Calculated properties

1. TaWC2 in Imm2: AM05 density of electronic states g(E) within roughly 0.2 eV on either side of the Fermi level 0.628 states/eV per atom